Calculated properties

Calculations on WCa2Se5 (C2) with r2SCAN meta-GGA yield a calculated min. direct gap of 0.771 eV.
With HSE06 hybrid DFT, we obtain for Ta2AlLuO8 (P2/m) (keeping the ScAlTa2O8 lattice) a calculated min. direct gap of 3.943 eV.
With DFT (PBEsol), we obtain for ZnMg2S3 (Cc) a calculated min. direct gap of 2.857 eV.
Calculations on AlBaLiSb2 (I-4m2) with ωB97X yield a calculated min. direct gap of 4.666 eV.
Calculations on AgCuSc2Se4 (Cm) with HISS yield a calculated min. direct gap of 2.282 eV.
Calculations on ordered Hf0.5Zr0.5S2 (P2/m) (-2% [010] uniaxial strain) with CAM-B3LYP yield a calculated min. direct gap of 4.308 eV.
With r2SCAN-L, we obtain for CuPN2 (I-42d) a calculated min. direct gap of 2.232 eV.
With HSE06 hybrid DFT, we obtain for BaB2PbO6 (R-3) ((10-10) biaxial strain, ε = +3%) a calculated min. direct gap of 3.862 eV.